First-principles data

Task: estimate the r2SCAN + T-matrix and Boltzmann transport result for a Fe interstitial defect in 3C-carborundum in No. 216 (charge q = 0, 2S = 2, n_def = 1×10²⁰ cm⁻³) (remark: this method missed its lab check; leaves out scattering by the defect's spin or reorientation).
Answer: mean phonon-defect scattering rate from the force-constant change alone (2 THz) 0.24 ns⁻¹, mean phonon-defect scattering rate from the force-constant change alone (3 THz) 1.5 ns⁻¹, mean phonon-defect scattering rate from the force-constant change alone (4 THz) 6.9 ns⁻¹, mean phonon-defect scattering rate from the force-constant change alone (6 THz) 99 ns⁻¹, mean phonon-defect scattering rate from the force-constant change alone (8 THz) 130 ns⁻¹ and mean phonon-defect scattering rate from the force-constant change alone (12 THz) 120 ns⁻¹